Computed values

amorphous InGaZnO4 of low density (5.24 g/cm³), O atom (bonded to 2 In and 1 Zn; 2.82 Å from the defect) at interstitial H (charge +1; as a hydroxyl; nearest metals Zn at 2.4 Å, In at 2.6 Å, In at 2.9 Å, In at 3.1 Å and Ga at 3.2 Å) by HSE06 on r2SCAN geometries (remark: such values missed their lab check; a learned potential made the glass) => nuclear quadrupole coupling constant C_Q of ¹⁷O 4.72 MHz
amorphous In-Ga-O with In:Ga = 1:2, O atom (bonded to 1 In and 2 Ga; 2.71 Å from the defect) at an O vacancy (charge 0; the missing O was bonded to 2 In and 2 Ga; nearest metals Ga at 1.5 Å, In at 1.9 Å, In at 2.3 Å, Ga at 2.5 Å and Ga at 3.4 Å) by HSE06 on r2SCAN geometries (remark: such values missed their lab check; a learned potential made the glass) => nuclear quadrupole coupling constant C_Q of ¹⁷O 6.03 MHz
amorphous indium gallium zinc oxide with an atomic ratio of In:Ga:Zn = 2:3:1, O atom (bonded to 1 In and 2 Ga; 2.94 Å from the defect) at an O vacancy (charge 0; the missing O was bonded to 1 In and 2 Ga; nearest metals Ga at 1.5 Å, Ga at 1.5 Å, In at 2.3 Å, Ga at 2.7 Å and Ga at 3.5 Å) by r²SCAN (remark: such values missed their lab check; a learned potential made the glass) => nuclear quadrupole coupling constant C_Q of ¹⁷O 4.41 MHz, EFG asymmetry parameter η 0.49
amorphous indium gallium zinc oxide with an atomic ratio of In:Ga:Zn = 1:3:2, O atom (bonded to 1 Ga and 3 Zn; 2.30 Å from the defect) at interstitial H (charge +1; as a hydroxyl; nearest metals Ga at 2.3 Å, Zn at 2.4 Å, Zn at 2.7 Å, Zn at 2.7 Å and Ga at 3.2 Å) by r²SCAN (remark: such values missed their lab check; a learned potential made the glass) => nuclear quadrupole coupling constant C_Q of ¹⁷O 2.76 MHz, EFG asymmetry parameter η 0.33
amorphous indium gallium zinc oxide with an atomic ratio of In:Ga:Zn = 2:1:1, O atom (bonded to 2 Ga and 2 Zn; 2.90 Å from the defect) at an O vacancy (charge 0; the missing O was bonded to 1 Ga and 2 Zn; nearest metals Ga at 1.6 Å, Zn at 1.6 Å, Zn at 2.8 Å, Zn at 3.0 Å and Zn at 3.3 Å) by r²SCAN (remark: such values missed their lab check; a learned potential made the glass) => nuclear quadrupole coupling constant C_Q of ¹⁷O -2.36 MHz, EFG asymmetry parameter η 0.81
amorphous Ga-Zn-O with Ga:Zn = 1:1, O atom (bonded to 2 Ga and 1 Zn; 1.71 Å from the defect) at interstitial H (charge +1; as a hydroxyl; nearest metals Ga at 2.2 Å, Zn at 2.4 Å, Zn at 2.5 Å, Zn at 2.6 Å and Ga at 2.7 Å) by LAK on r2SCAN geometries (remark: such values missed their lab check; a learned potential made the glass) => nuclear quadrupole coupling constant C_Q of ¹⁷O 4.00 MHz
amorphous indium gallium zinc oxide with an atomic ratio of In:Ga:Zn = 4:1:1, O atom (bonded to 2 In and 1 Ga at 1.90 to 2.07 Å), defect-free, quenched sample 3 by r²SCAN (remark: such values missed their lab check; a learned potential made the glass) => nuclear quadrupole coupling constant C_Q of ¹⁷O 4.90 MHz, EFG asymmetry parameter η 0.47
amorphous indium gallium zinc oxide with an atomic ratio of In:Ga:Zn = 2:2:1, O atom (bonded to 2 In and 1 Ga; 3.12 Å from the defect) at interstitial H (charge -1; as a hydroxyl; nearest metals Ga at 2.3 Å, Ga at 2.8 Å, In at 2.9 Å, Zn at 2.9 Å and In at 3.3 Å) by LAK on r2SCAN geometries (remark: such values missed their lab check; a learned potential made the glass; metals trap two of the electrons, and in HSE06 such forms are almost never as stable as charge +1; includes a lasting rearrangement of the glass) => nuclear quadrupole coupling constant C_Q of ¹⁷O 3.71 MHz
amorphous In-Ga-Zn oxide (In:Ga:Zn = 1:2:1), O atom (bonded to 3 Ga at 1.84 to 1.92 Å), defect-free, quenched sample 2 by r²SCAN (remark: such values missed their lab check; a learned potential made the glass) => nuclear quadrupole coupling constant C_Q of ¹⁷O 4.27 MHz, EFG asymmetry parameter η 0.52
amorphous In-Zn-O with In:Zn = 5:1, O atom (bonded to 3 In; 3.70 Å from the defect) at an O vacancy (charge +2; the missing O was bonded to 2 In and 1 Zn; nearest metals In at 1.9 Å, Zn at 2.0 Å, In at 2.2 Å, In at 3.0 Å and In at 3.2 Å) by HSE06 on r2SCAN geometries (remark: such values missed their lab check; a learned potential made the glass; the structure isn't a minimum in HSE06) => nuclear quadrupole coupling constant C_Q of ¹⁷O 5.54 MHz
amorphous In-Ga-O with In:Ga = 2:1, O atom (bonded to 3 In and 1 Ga; 3.28 Å from the defect) at an O vacancy (charge 0; the missing O was bonded to 4 In; nearest metals In at 1.9 Å, In at 2.1 Å, In at 2.2 Å, In at 2.6 Å and In at 3.6 Å) by r²SCAN (remark: such values missed their lab check; a learned potential made the glass; it may ionize in a larger cell) => nuclear quadrupole coupling constant C_Q of ¹⁷O 1.57 MHz, EFG asymmetry parameter η 0.56
amorphous indium gallium zinc oxide with an atomic ratio of In:Ga:Zn = 2:1:2, O atom (bonded to 1 In and 3 Zn at 1.96 to 2.13 Å), defect-free, quenched sample 2 by HSE06 on r2SCAN geometries (remark: such values missed their lab check; a learned potential made the glass) => nuclear quadrupole coupling constant C_Q of ¹⁷O 1.58 MHz
amorphous indium gallium zinc oxide with an atomic ratio of In:Ga:Zn = 5:1:6, O atom (bonded to 2 In and 1 Zn; to 2 In and 2 Zn without the defect; 1.61 Å from the defect) at interstitial H (charge +1; as a hydroxyl; nearest metals Zn at 2.4 Å, Zn at 2.4 Å, In at 2.5 Å, Zn at 2.8 Å and In at 2.9 Å) by LAK on r2SCAN geometries (remark: such values missed their lab check; a learned potential made the glass) => nuclear quadrupole coupling constant C_Q of ¹⁷O 2.97 MHz
amorphous In-Ga-O with In:Ga = 1:1, O atom (bonded to 3 In and 1 Ga; 2.99 Å from the defect) at an O vacancy holding two H (charge 0; as two H on metals; the missing O was bonded to 1 In and 2 Ga; nearest metals Ga at 1.9 Å, Ga at 2.0 Å, In at 2.2 Å, In at 3.2 Å and Ga at 3.2 Å) by r²SCAN (remark: such values missed their lab check; a learned potential made the glass) => nuclear quadrupole coupling constant C_Q of ¹⁷O 2.82 MHz, EFG asymmetry parameter η 0.58
amorphous In-Ga-Zn oxide (In:Ga:Zn = 5:1:3), O atom (bonded to 3 In and 2 Zn; 3.04 Å from the defect) at interstitial H (charge +1; as a hydroxyl; nearest metals In at 2.5 Å, In at 2.6 Å, In at 2.7 Å, In at 2.7 Å and In at 3.0 Å) by HSE06 on r2SCAN geometries (remark: such values missed their lab check; a learned potential made the glass) => nuclear quadrupole coupling constant C_Q of ¹⁷O 1.37 MHz
amorphous In-Ga-Zn oxide (In:Ga:Zn = 3:1:1), O atom (bonded to 2 In and 2 Ga; 2.44 Å from the defect) at an O vacancy holding two H (charge 0; as two H on metals; the missing O was bonded to 1 In and 3 Zn; nearest metals Zn at 1.9 Å, Zn at 2.1 Å, In at 2.1 Å, Zn at 2.8 Å and Zn at 3.3 Å) by r²SCAN (remark: such values missed their lab check; a learned potential made the glass) => nuclear quadrupole coupling constant C_Q of ¹⁷O 2.62 MHz, EFG asymmetry parameter η 0.35
amorphous indium gallium zinc oxide with an atomic ratio of In:Ga:Zn = 3:2:1, O atom (bonded to 3 In and 1 Ga; 3.95 Å from the defect) at interstitial H (charge -1; as a hydroxyl; nearest metals Ga at 2.4 Å, Zn at 2.6 Å, In at 2.7 Å, Ga at 2.8 Å and In at 2.9 Å) by HSE06 on r2SCAN geometries (remark: such values missed their lab check; a learned potential made the glass; it may ionize in a larger cell; metals trap two of the electrons, and in HSE06 such forms are almost never as stable as charge +1) => nuclear quadrupole coupling constant C_Q of ¹⁷O 2.50 MHz
amorphous In-Ga-Zn oxide (In:Ga:Zn = 1:1:2), O atom (bonded to 1 Ga and 2 Zn; 3.05 Å from the defect) at an O vacancy (charge 0; the missing O was bonded to 1 In, 1 Ga and 1 Zn; nearest metals Ga at 1.4 Å, In at 1.8 Å, Zn at 2.4 Å, Zn at 3.2 Å and Zn at 3.3 Å) by r²SCAN (remark: such values missed their lab check; a learned potential made the glass) => nuclear quadrupole coupling constant C_Q of ¹⁷O 4.66 MHz, EFG asymmetry parameter η 0.80
amorphous In-Ga-O with In:Ga = 3:1, O atom (bonded to 4 In at 2.13 to 2.27 Å), defect-free, quenched sample 4 by r²SCAN (remark: such values missed their lab check; a learned potential made the glass) => nuclear quadrupole coupling constant C_Q of ¹⁷O -0.85 MHz, EFG asymmetry parameter η 0.61
amorphous indium gallium zinc oxide with an atomic ratio of In:Ga:Zn = 4:2:3, O atom (bonded to 1 In and 2 Ga; 3.29 Å from the defect) at an O vacancy holding one H (charge +1; as H on metal; the missing O was bonded to 2 In and 1 Zn; nearest metals In at 2.0 Å, Zn at 2.1 Å, In at 2.1 Å, Ga at 3.5 Å and In at 3.5 Å) by LAK on r2SCAN geometries (remark: such values missed their lab check; a learned potential made the glass) => nuclear quadrupole coupling constant C_Q of ¹⁷O 3.60 MHz
amorphous In-Zn oxide (In:Zn = 2:1), O atom (bonded to 2 In and 2 Zn at 2.07 to 2.11 Å), defect-free, quenched sample 2 by LAK on r2SCAN geometries (remark: such values missed their lab check; a learned potential made the glass; the sign means little, as η is near 1) => nuclear quadrupole coupling constant C_Q of ¹⁷O -3.06 MHz